Ba3Sc4O9 in #166, (02-27) surface plane, Ba (out of Ba3Sc4O9) termination above Ba2Sc4O9 (out of Ba3Sc4O9) and Ba3Sc4O9
functional: DFT-r2SCAN
E − E_VBM of occupied surface states: 0.18 eV
depth of empty surface states below the conduction band minimum: 1.16 eV
isotropic surface stress f (tensile positive): 1.3 N/m

Y211 in #62, (011) surface plane, Cu termination above 2 O
functional: DFT-r2SCAN
E − E_VBM of occupied surface states: 0.18 eV
depth of empty surface states below the conduction band minimum: 0.90 eV
isotropic surface stress f (tensile positive): 0.9 N/m